DFT results

DFT-r2SCAN gives Mg2Ir3PtSi4 (P-4m2, no. 115) an Im ε_inter at ħω = 3 eV of 9.9 and an Im ε_inter at ħω = 5 eV of 6.9. DFT-r2SCAN predicts that TiPt5Al (P4/mmm) has an Im ε_inter at ħω = 3 eV of 25 and an Im ε_inter at ħω = 5 eV of 6.4. DFT-r2SCAN predicts that PrAu2In4 (Pnma, no. 62) has an Im ε_inter at ħω = 0.5 eV of 76, an Im ε_inter at ħω = 0.75 eV of 49, an Im ε_inter at ħω = 1 eV of 39, an Im ε_inter at ħω = 1.25 eV of 39, an Im ε_inter at ħω = 1.5 eV of 35 and an Im ε_inter at ħω = 2 eV of 33. DFT-r2SCAN predicts that Y3Mg7Ru (P63/mmc, no. 194) has an Im ε_inter at ħω = 3 eV of 9.8 and an Im ε_inter at ħω = 5 eV of 4.2. DFT-r2SCAN gives Hf4Zn3Ga (Pmm2, no. 25) an Im ε_inter at ħω = 0.5 eV of 50, an Im ε_inter at ħω = 0.75 eV of 29, an Im ε_inter at ħω = 1 eV of 22, an Im ε_inter at ħω = 1.25 eV of 18, an Im ε_inter at ħω = 1.5 eV of 13 and an Im ε_inter at ħω = 2 eV of 12. DFT-r2SCAN gives Mg6In5Bi (Immm, no. 71) an Im ε_inter at ħω = 0.5 eV of 119, an Im ε_inter at ħω = 0.75 eV of 59, an Im ε_inter at ħω = 1 eV of 47, an Im ε_inter at ħω = 1.25 eV of 23, an Im ε_inter at ħω = 1.5 eV of 19 and an Im ε_inter at ħω = 2 eV of 19. DFT-r2SCAN gives Ca2NiZn4Ga3 (P-4m2, no. 115) an Im ε_inter at ħω = 3 eV of 9.6 and an Im ε_inter at ħω = 5 eV of 6.7. DFT-r2SCAN gives PrHg (Pm-3m, no. 221) an Im ε_inter at ħω = 0.5 eV of 26, an Im ε_inter at ħω = 0.75 eV of 31, an Im ε_inter at ħω = 1 eV of 38, an Im ε_inter at ħω = 1.25 eV of 30, an Im ε_inter at ħω = 1.5 eV of 21 and an Im ε_inter at ħω = 2 eV of 17. DFT-r2SCAN predicts that Hf2CuZn (Fm-3m, no. 225) has an Im ε_inter at ħω = 3 eV of 12 and an Im ε_inter at ħω = 5 eV of 11. DFT-r2SCAN gives SrLa2Ga4 (Immm, no. 71) an Im ε_inter at ħω = 3 eV of 9.4 and an Im ε_inter at ħω = 5 eV of 8.1. DFT-r2SCAN predicts that LaNi2Ga5 (Immm, no. 71) has an Im ε_inter at ħω = 3 eV of 16 and an Im ε_inter at ħω = 5 eV of 9.7. DFT-r2SCAN gives Ti3PtN (Pm-3m, no. 221) an Im ε_inter at ħω = 3 eV of 15 and an Im ε_inter at ħω = 5 eV of 9.8. DFT-r2SCAN predicts that Dy6Zn23 (Fm-3m) has an Im ε_inter at ħω = 3 eV of 18 and an Im ε_inter at ħω = 5 eV of 5.9. DFT-r2SCAN predicts that Ca2Au9Sn (R-3m, no. 166) has an Im ε_inter at ħω = 3 eV of 7.5 and an Im ε_inter at ħω = 5 eV of 5.1. DFT-r2SCAN predicts that LaAg2In3 (C2/m, no. 12) has an Im ε_inter at ħω = 3 eV of 14 and an Im ε_inter at ħω = 5 eV of 4.3. DFT-r2SCAN gives YMgCu4 (F-43m, no. 216) an Im ε_inter at ħω = 0.5 eV of 86, an Im ε_inter at ħω = 0.75 eV of 65, an Im ε_inter at ħω = 1 eV of 40, an Im ε_inter at ħω = 1.25 eV of 42, an Im ε_inter at ħω = 1.5 eV of 31 and an Im ε_inter at ħω = 2 eV of 13. DFT-r2SCAN gives Y6SbP2Se3 (C2/m, no. 12) an Im ε_inter at ħω = 0.5 eV of 49, an Im ε_inter at ħω = 0.75 eV of 18, an Im ε_inter at ħω = 1 eV of 10, an Im ε_inter at ħω = 1.25 eV of 4.2, an Im ε_inter at ħω = 1.5 eV of 2.9 and an Im ε_inter at ħω = 2 eV of 2.8. DFT-r2SCAN predicts that CaAgZn4 (F-43m, no. 216) has an Im ε_inter at ħω = 3 eV of 11 and an Im ε_inter at ħω = 5 eV of 3.3. DFT-r2SCAN gives Th2Re2Si2C (C2/m, no. 12) an Im ε_inter at ħω = 3 eV of 18 and an Im ε_inter at ħω = 5 eV of 11. DFT-r2SCAN gives Co4AlS8 (F-43m) an Im ε_inter at ħω = 3 eV of 7.5 and an Im ε_inter at ħω = 5 eV of 6.0. DFT-r2SCAN predicts that HfTi2Pt9 (P4/mmm, no. 123) has an Im ε_inter at ħω = 3 eV of 34 and an Im ε_inter at ħω = 5 eV of 8.3. DFT-r2SCAN predicts that WRuB (Pnma) has an Im ε_inter at ħω = 3 eV of 25 and an Im ε_inter at ħω = 5 eV of 14. DFT-r2SCAN predicts that HfRh3Ga2 (P-3m1) has an Im ε_inter at ħω = 3 eV of 13 and an Im ε_inter at ħω = 5 eV of 13. DFT-r2SCAN gives PdAu6In2 (C2/m, no. 12) an Im ε_inter at ħω = 3 eV of 8.5 and an Im ε_inter at ħω = 5 eV of 4.9.